First-principles data

Within PBEsol ΔSCF on r²SCAN geometries, F_O–P_Si in hafnon (HfO₄Si) (charge 0, atom: Hf with 7 O at 2.10 to 2.26 Å and 1 F at 2.20 Å, 2.2 Å from the defect) (remark: such values missed their lab check, which had only other elements; the frozen core may make Hf's shifts 10 to 20% too large) is found to have a Hf 4f core-level binding energy shift from the defect-free crystal of 0.10 eV.